RPBE//PBE0-D3(BJ) predicts that the gas-phase reaction Al(CH3)Cl2 → Al(CH3)Cl + Cl (remark: not checked against measurements) has a reaction enthalpy at 298 K of 455.6 kJ/mol.

ωB97M-V//PBE0-D3(BJ) predicts that the gas-phase reaction Al(NiPr2)3 → Al(NHiPr)(NiPr2)2 + propene (remark: not checked against measurements) has a reaction enthalpy at 298 K of 38.5 kJ/mol, a reaction free energy at 298 K and 1 bar of -26 kJ/mol, a reaction free energy at 500 K and 1 bar of -68 kJ/mol and a reaction free energy at 700 K and 1 bar of -109 kJ/mol.

r2SCAN-D4//PBE0-D3(BJ) gives the gas-phase reaction SiCl3(NHEt) → SiCl3(NH2) + C2H4 (remark: not checked against measurements) a reaction enthalpy at 298 K of 75.1 kJ/mol.

ωB97M(2)//PBE0-D3(BJ) gives the gas-phase reaction PtMe2(cod) + H2 → PtHMe(cod) + CH4 (cod: 1,5-cyclooctadiene) (remark: not checked against measurements) a reaction enthalpy at 298 K of -47.7 kJ/mol.

ωB97M-V//ωB97X-D3(BJ) predicts that the ligand redistribution Si(OCH<sub>3</sub>)<sub>4</sub>(g) + AlH<sub>3</sub>(g) → SiH(OCH<sub>3</sub>)<sub>3</sub>(g) + AlH<sub>2</sub>(CH<sub>3</sub>O)(g) (remark: not checked against measurements) has an enthalpy of reaction at 298 K of -14.4 kJ/mol, a molar Gibbs energy change on reaction at 100 °C and a pressure of 1 bar of -30.4 kJ/mol, a molar Gibbs energy change on reaction at 200 °C and a pressure of 1 bar of -35.1 kJ/mol, a molar Gibbs energy change on reaction at 300 °C and a pressure of 1 bar of -39.8 kJ/mol and a molar Gibbs energy change on reaction at 400 °C and a pressure of 1 bar of -44.6 kJ/mol.

PBE0-D3(BJ) gives the gas-phase reaction HfCp(NMe2)3 + H2O → Hf(NMe2)3(OH) + CpH (remark: not checked against measurements) a reaction enthalpy at 298 K of 19.8 kJ/mol and an entropy of reaction, ΔS<sub>rxn</sub> (T = 298 K, P = 1 bar) of 59 J/(mol K).

RPBE//PBE0-D3(BJ) predicts that the gas-phase reaction SiCl3OH → SiCl2O + HCl (remark: not checked against measurements) has a reaction enthalpy at 298 K of 230.8 kJ/mol.

PBE0-D3(BJ)//ωB97X-D3(BJ) gives the ligand redistribution TiF<sub>4</sub>(g) + SiCl<sub>4</sub>(g) → TiClF<sub>3</sub>(g) + SiCl<sub>3</sub>F(g) (remark: not checked against measurements) an enthalpy of reaction at 298 K of -20.4 kJ/mol.

ωB97M(2)//PBE0-D3(BJ) gives the gas-phase reaction cyclo[C(CH3)(SiH3)CHCHCHCH] → cyclo[C(SiH3)CHCHCHCH] + CH3 (remark: not checked against measurements) a reaction enthalpy at 298 K of 308.6 kJ/mol.

rev-vdW-DF2//PBE0-D3(BJ) gives the gas-phase reaction cyclo[CH2CH2CH2CH2CH2CH2CH2CH2] → cyclo[CH2CH2CH2CH2CH2CH2CH2CH] + H a reaction enthalpy at 298 K of 384.8 kJ/mol.

ωB97M-V//ωB97X-D3(BJ) gives gas-phase abstraction from HfCl<sub>4</sub> by SiH<sub>3</sub> to form HfCl<sub>3</sub> and SiH<sub>3</sub>Cl (remark: this method missed its lab check on transition metals' reaction enthalpies; strong spin-orbit coupling is left out) an enthalpy of reaction at 298 K of 36.0 kJ/mol, a molar Gibbs energy change on reaction at 100 °C and a pressure of 1 bar of 31.2 kJ/mol, a molar Gibbs energy change on reaction at 200 °C and a pressure of 1 bar of 30.2 kJ/mol, a molar Gibbs energy change on reaction at 300 °C and a pressure of 1 bar of 29.3 kJ/mol and a molar Gibbs energy change on reaction at 400 °C and a pressure of 1 bar of 28.4 kJ/mol.

CCSD(T)//ωB97X-D3(BJ) gives the gas-phase ligand-exchange reaction RhCl3 + Al(CH3)3 → Rh(CH3)Cl2 + Al(CH3)2Cl (remark: not checked against measurements; a ground state's spin is unsure; a large T1 diagnostic) an enthalpy of reaction at 298 K of -168.7 kJ/mol.

PBE0-D3(BJ) gives the gas-phase reaction CH3CH(CH3)OH → CH3CHOH + CH3 (remark: not checked against measurements) a reaction enthalpy at 298 K of 347.3 kJ/mol and a ΔS<sub>reaction</sub> (T = 298 K, P = 1 bar) of 173 J/(mol K).

rev-vdW-DF2//PBE0-D3(BJ) predicts that the gas-phase reaction AlH2(EtCp) → AlH + EtCpH (EtCpH: 1-ethylcyclopentadiene) (remark: not checked against measurements) has a reaction enthalpy at 298 K of 192.5 kJ/mol.

PBE0-D3(BJ) gives the gas-phase reaction AsH3 → AsH + H2 (remark: not checked against measurements) a reaction enthalpy at 298 K of 170.8 kJ/mol and an entropy of reaction, ΔS<sub>rxn</sub> (T = 298 K, P = 1 bar) of 116 J/(mol K).

rev-vdW-DF2//PBE0-D3(BJ) predicts that the gas-phase reaction cyclo[C(CH3)(SiI3)CHCHCHCH] → MeCp + SiI3 (remark: not checked against measurements) has a reaction enthalpy at 298 K of 231.1 kJ/mol.

r2SCAN-D4//PBE0-D3(BJ) gives the gas-phase reaction GaH2Et → GaH + C2H6 (remark: not checked against measurements) a reaction enthalpy at 298 K of 55.7 kJ/mol.

PBE0-D3(BJ) gives the gas-phase reaction IrCl(CO)2 + H2 → IrH(CO)2 + HCl (remark: not checked against measurements) a reaction enthalpy at 298 K of 104.1 kJ/mol and an entropy of reaction, ΔS<sub>rxn</sub> (T = 298 K, P = 1 bar) of 33 J/(mol K).

ωB97M(2)//PBE0-D3(BJ) gives the gas-phase reaction MoO2(acac)2 → MoO(acac)2 + O (acac: acetylacetonate) (remark: not checked against measurements; a ground state's spin is unsure) a reaction enthalpy at 298 K of 530.0 kJ/mol.

ωB97M(2)//PBE0-D3(BJ) gives the gas-phase reaction Hhfac → hfac + H (Hhfac: hexafluoroacetylacetone (enol), hfac: hexafluoroacetylacetonate) (remark: not checked against measurements) a reaction enthalpy at 298 K of 416.9 kJ/mol.

CCSD(T)//ωB97X-D3(BJ) gives the insertion reaction MoO<sub>2</sub>Cl<sub>2</sub> + SiCl<sub>2</sub> → MoO<sub>2</sub>(SiCl<sub>3</sub>)Cl in the gas phase (remark: the same calculation in ωB97M-V missed its lab check on transition metals' reaction enthalpies; a species has a lower, rearranged form) an enthalpy of reaction at 298 K of -116.6 kJ/mol.

PBE0-D3(BJ) predicts that the gas-phase reaction In(NiPr2)3 → InH(NiPr2)2 + iPrN=CMe2 (remark: not checked against measurements) has a reaction enthalpy at 298 K of 68.5 kJ/mol and an entropy of reaction, ΔS<sub>rxn</sub> (T = 298 K, P = 1 bar) of 220 J/(mol K).

PW6B95-D3(BJ)//ωB97X-D3(BJ) predicts that the gas-phase protolysis Co(acac)2 + N2H4 → Co(NH2NH)(acac) + Hacac (Hacac: acetylacetone (enol), acac: acetylacetonate) (remark: the same calculation in ωB97M-V missed its lab check on transition metals' reaction enthalpies; a ground state's spin is unsure) has an enthalpy of reaction at 298 K of 138.5 kJ/mol.

ωB97M-V//PBE0-D3(BJ) predicts that the gas-phase reaction SiH3(NHiPr) → SiH4 + HN=CMe2 (remark: not checked against measurements) has a reaction enthalpy at 298 K of 120.6 kJ/mol, a reaction free energy at 298 K and 1 bar of 79 kJ/mol, a reaction free energy at 500 K and 1 bar of 49 kJ/mol and a reaction free energy at 700 K and 1 bar of 21 kJ/mol.

r2SCAN-D4//PBE0-D3(BJ) gives the gas-phase reaction cyclo[C(CH(CH3)2)CH2CH2CH(CH3)CH2CH] → cyclo[C(CHCH3)CH2CH2CH(CH3)CH2CH] + CH3 a reaction enthalpy at 298 K of 267.7 kJ/mol.

r2SCAN-D4//ωB97X-D3(BJ) gives MoO<sub>2</sub>I<sub>2</sub> + SiH<sub>4</sub> → MoO<sub>2</sub>(SiH<sub>3</sub>)I + HI (silylation, gas phase) (remark: not checked against measurements; a species has a lower, rearranged form) an enthalpy of reaction at 298 K of 123.6 kJ/mol.

r2SCAN+rVV10//PBE0-D3(BJ) gives the gas-phase reaction CH3C(CH3)2CH3 → CH3C(CH3)CH3 + CH3 a reaction enthalpy at 298 K of 323.2 kJ/mol.

PW6B95-D3(BJ)//ωB97X-D3(BJ) gives the gas-phase oxidative addition Rh(C2H4)Cp + SiH4 → RhH(C2H4)(SiH3)Cp (remark: the same calculation in ωB97M-V missed its lab check on transition metals' reaction enthalpies) an enthalpy of reaction at 298 K of -158.7 kJ/mol.

ωB97M(2)//PBE0-D3(BJ) predicts that the gas-phase reaction Mo(PhEt)2 → Mo(cyclo[C(CH2)CHCHCHCHCH])(PhEt) + CH3 (PhEt: ethylbenzene) (remark: not checked against measurements) has a reaction enthalpy at 298 K of 335.4 kJ/mol.

CCSD(T)//ωB97X-D3(BJ) gives WOCl<sub>4</sub> + SiH<sub>2</sub>Cl<sub>2</sub> → WO(SiHCl<sub>2</sub>)Cl<sub>3</sub> + HCl (silylation, gas phase) (remark: not checked against measurements) an enthalpy of reaction at 298 K of 62.6 kJ/mol.

CCSD(T)//ωB97X-D3(BJ) gives the protonolysis reaction HfI<sub>4</sub>(g) + N<sub>2</sub>H<sub>4</sub>(g) → Hf(NH<sub>2</sub>NH)I<sub>3</sub>(g) + HI(g) (remark: the same calculation in ωB97M-V missed its lab check on transition metals' reaction enthalpies) an enthalpy of reaction at 298 K of -1.3 kJ/mol.

ωB97M(2)//PBE0-D3(BJ) predicts that the gas-phase reaction Sc(OEt)3 → ScH(OEt)2 + MeCHO (remark: not checked against measurements) has a reaction enthalpy at 298 K of 242.2 kJ/mol.